At the HISS level, PtNb₂S₄Se₂ (C2/m) shows a D(E) averaged from about 0.2 eV below to about 0.2 eV above EF of 0.116 states/eV per atom. At the DFT (PBEsol) level, CrB-type niobium monoboride (biaxially strained by +2.25% in the (001) plane, cell otherwise fixed) shows a D(E) averaged from about 0.2 eV below to about 0.2 eV above EF of 0.261 states/eV per atom, an average Fermi velocity of 5.611 10⁵ m/s, an energy relative to the unstrained structure of 22.02 meV per atom and an average in-plane stress (tensile positive) of 13.44 GPa. At the WC level, MoRu intermetallic (R-3m) (same cell size and shape as MoAg) shows a D(E) averaged from about 0.2 eV below to about 0.2 eV above EF of 1.252 states/eV per atom and an average Fermi velocity of 4.437 10⁵ m/s. At the r2SCAN meta-GGA level, molybdenum tungsten sulfide (MoWS₆) (P4mm) shows a D(E) averaged from about 0.2 eV below to about 0.2 eV above EF of 0.221 states/eV per atom. According to vdW-DF-cx, silver nickel aluminum telluride (AgNi₂AlTe₄) (I-42m) has a D(E) averaged from about 0.2 eV below to about 0.2 eV above EF of 0.677 states/eV per atom. At the DFT (PBEsol) level, MoNiCuAl (P4mm) (-1% biaxial strain in the (100) plane) shows a D(E) averaged from about 0.2 eV below to about 0.2 eV above EF of 0.503 states/eV per atom, an average Fermi velocity of 4.719 10⁵ m/s, an energy relative to the unstrained structure of 2.325 meV per atom and an average in-plane stress (tensile positive) of -2.756 GPa. At the MS1 level, Pb₅Ge₂Sn₃ (Imm2) (biaxially strained by +2% in the (010) plane) shows a D(E) averaged from about 0.2 eV below to about 0.2 eV above EF of 0.231 states/eV per atom. According to rev-vdW-DF2, Zr2TaTe6 (C2/m) (+4.5% shear strain between [100] and [010]) has a D(E) averaged from about 0.2 eV below to about 0.2 eV above EF of 0.483 states/eV per atom, an energy relative to the unstrained structure of 5.088 meV per atom and a shearing stress of 1.239 GPa. At the DFT-LDA level, V₂Cr₃Ru intermetallic (R-3m) (same cell size and shape as Ta₂Cr₃Ru) shows a D(E) averaged from about 0.2 eV below to about 0.2 eV above EF of 1.826 states/eV per atom and a maximum atom-resolved spin moment of 0.001 μB. According to PBEsol+D3(BJ)-ATM, Sc₃Pd₂GaSn₃ intermetallic (P-6) (same cell size and shape as Sc₃Pd₂Al₃Ga) has a D(E) averaged from about 0.2 eV below to about 0.2 eV above EF of 0.378 states/eV per atom. According to r2SCAN meta-GGA, Mn₃Fe₃PtCo intermetallic (P4mm) (biaxially strained by +1.5% in the (001) plane) has a D(E) averaged from about 0.2 eV below to about 0.2 eV above EF of 0.923 states/eV per atom, a spin polarization near the Fermi level of 2.16 % and a maximum atom-resolved spin moment of 3.082 μB. At the DFT (PBEsol) level, TaNi4Al5 (P4/mmm) shows a D(E) averaged from about 0.2 eV below to about 0.2 eV above EF of 0.398 states/eV per atom. According to OFR2, MoOs3 (Pmmn) (-0.75% biaxial strain in the (100) plane) has a D(E) averaged from about 0.2 eV below to about 0.2 eV above EF of 0.790 states/eV per atom. According to DFT-LDA, ScNiGa (P-62m) has a D(E) averaged from about 0.2 eV below to about 0.2 eV above EF of 0.744 states/eV per atom. According to rev-vdW-DF2, zirconium copper sulfide (ZrCu₃S₄) (P-43m) (biaxially strained by -1.5% in the (001) plane, cell otherwise fixed) has a D(E) averaged from about 0.2 eV below to about 0.2 eV above EF of 0.996 states/eV per atom. According to DFT (PBEsol), Fe₅Pt₂PdNi₂ intermetallic (P4/mmm) has a D(E) averaged from about 0.2 eV below to about 0.2 eV above EF of 0.717 states/eV per atom, a spin polarization near the Fermi level of -48.91 % and a maximum atom-resolved spin moment of 2.765 μB. At the r2SCAN meta-GGA level, CaYLi₂Sn₂ intermetallic (P-3m1) shows a D(E) averaged from about 0.2 eV below to about 0.2 eV above EF of 0.419 states/eV per atom. At the r2SCAN meta-GGA level, CaIn2Sb (P4/mmm) shows a D(E) averaged from about 0.2 eV below to about 0.2 eV above EF of 0.390 states/eV per atom. According to LAK, SrLaZn2Si2 (P-3m1) has a D(E) averaged from about 0.2 eV below to about 0.2 eV above EF of 0.359 states/eV per atom. According to HLE17, Hf₂Ti₂In intermetallic (Pmmm) (biaxially strained by +2% in the (001) plane, cell otherwise fixed) has a D(E) averaged from about 0.2 eV below to about 0.2 eV above EF of 1.302 states/eV per atom. According to vdW-DF-cx, PdAgSn (P4mm) (at 4 GPa) has a D(E) averaged from about 0.2 eV below to about 0.2 eV above EF of 0.297 states/eV per atom. According to PBEsol+SOC, Li₃ErBi₂ intermetallic (P-3m1) has a D(E) averaged from about 0.2 eV below to about 0.2 eV above EF of 1.363 states/eV per atom, a maximum atom-resolved spin moment of 2.325 μB and a maximum absolute site-resolved orbital moment m_orb of 3.166 μB. At the SCAN+rVV10 level, yttrium tungsten fluoride (YWF₆) (Fm-3m) (biaxially strained by +1% in the (001) plane, cell otherwise fixed) shows a D(E) averaged from about 0.2 eV below to about 0.2 eV above EF of 1.731 states/eV per atom. At the HSE06 hybrid DFT level, RuNi₂Pt₂Pd intermetallic (P4/mmm) (biaxially strained by -2% in the (001) plane) shows a D(E) averaged from about 0.2 eV below to about 0.2 eV above EF of 0.484 states/eV per atom, a spin polarization near the Fermi level of -17.24 % and a maximum atom-resolved spin moment of 1.225 μB.